Simulation summary

V_O in amorphous In-Zn-O (In:Zn = 1:5 at. ratio), average of O sites with first-shell composition In1Zn2 by r2SCAN meta-GGA (remark: a learned potential made the glass; not checked against measurements) → energy relative to the average O site, charge +2 -0.10 eV
reaction HF + GeH(OH)2(GeH3) → H2 + GeF(OH)2(GeH3) in aqueous solution, 1 M undissociated species in pure water, implicit solvent only by ωB97M-V/C-PCM//B3LYP-D4 (remark: checked against only a few measurements) → Δ_rG(25 °C) -57.8 kJ/mol
zinc-blende AlAs, interstitial magnesium atom by DD-RSH-CAM (remark: a further charge may be stable; a lower state may be missing; the guest may have taken a host atom's site; this method missed its lab check) → lowest stable charge state q 0.00 e
the reaction CH2* → CH* + H* on Al/Rh-terminated RhAl(110) by harmonic transition-state theory on rev-vdW-DF2 (remark: this method missed its lab check on barriers) → log10 of the forward rate coefficient in s⁻¹ at 200 °C 7.3, log10 of the forward rate coefficient in s⁻¹ at 300 °C 8.3, log10 of the forward rate coefficient in s⁻¹ at 400 °C 9.0, log10 of the reverse rate constant in s⁻¹ at 300 °C, per site at unit coverages 7.3
Ru(0001) (clean surface), surface Ru atom (bonded to H and 9 Ru, and to Si of the adsorbate; 0.1 Å above the adsorbate-free surface's top heavy atom; one of 6 alike) beside reacted trisilylamine (split into H6NSi3 (on Ru) and 3 × H (on Ru)), at a coverage of 0.99/nm² by r2SCAN+rVV10 (remark: other products may be lower) → internuclear distance of the ruthenium-hydrogen bond 1.82 Å, d_min(Ru–Ru) 2.63 Å, largest bond length d(Ru–Ru) 2.75 Å, Ru(surface)-Si(adsorbate) bond distance 2.36 Å
amorphous mixed oxide of indium, gallium and zinc in the atomic proportions 5:1:6, O atom (bonded to 4 In at 2.13 to 2.35 Å), no defects, quench #2 by LAK on r2SCAN geometries (remark: such values missed their lab check; a learned potential made the glass) → electric quadrupole coupling constant C_Q of the O-17 nucleus -0.91 MHz
breaking of the Si–N bond by two molecules of aqueous HF in a Si(OH)3-N(SiH3)2 cluster representing silicon nitride, 3 additional explicit water molecules, 1 M preassociated etchant, associative pathway by LC-ωPBE-D3(BJ)/SMD//B3LYP-D4 (remark: this method missed its lab check; ωB97M-V's Si-N barriers are far below those from measured etch rates) → Δ‡G at 25 °C (greatest increase from the reactants or any preceding local minimum) 65.1 kJ/mol, log10 of the per-bond transition state theory rate in s⁻¹ at 25 °C with 1 M preformed etchant complex 1.4
atomic O adsorbed on amorphous Si3N4 with 4.3 F and 4.3 NH per nm², surface coverage 0.86 /nm² by r2SCAN+rVV10 (remark: one small patch, and a learned potential made the glass; the surface is metastable, as it has a lower form; a bond of the surface opens) → adsorbate charge state from Bader charge analysis (net charge, electron gain negative) -1.69 e, vacuum level shift upon adsorption 0.20 eV, magnitude of the net Hirshfeld spin moment on the adsorbate 0.00 μ_B
atomic F adsorbed on hydroxylated rutile SnO2(110), with 4.7 terminal OH and 4.7 bridging OH per nm², coverage 0.78 per nm², reacted: HF (with H from the surface, unbound) by r2SCAN+rVV10 (remark: not checked against measurements; depends on the slab's thickness; other products may be lower) → reactive adsorption energy relative to the gas-phase molecule (negative = exothermic) -1.30 eV
gas-phase reaction AlCl2(NEtMe) → AlHCl2 + MeN=CHMe by r2SCAN-D4//PBE0-D3(BJ) (remark: not checked against measurements) → ΔH_rxn at 298 K 165.1 kJ/mol
LiNbO3-type LiTaO3, interstitial nitrogen atom, chemical potentials referenced to the elemental phases by HSE06 hybrid DFT (remark: a lower state may be missing; not checked against measurements) → formation energy (charge -3, Fermi level at VBM) 16.44 eV
amorphous mixed oxide of indium, gallium and zinc in the atomic proportions 2:1:2, no defects, quench #4 by HSE06 ΔSCF on r2SCAN geometries (remark: such values missed their lab check; a learned potential made the glass) → shift in the average binding-energy separation (O 1s minus In 3d) with respect to crystalline In2O3 -0.05 eV, shift in the mean binding-energy separation (O 1s minus Ga 2p) with respect to crystalline β-Ga2O3 -0.43 eV, shift in the average binding-energy separation (O 1s minus Zn 2p) with respect to crystalline ZnO -0.46 eV